Calculated properties

crystal; symmetry; theory; volume [Å³ per atom]
GeTe₂; I4̄2d; HSEsol; 33.5
YZr₅O₁₂; P1; DFT (r2SCAN); 11.8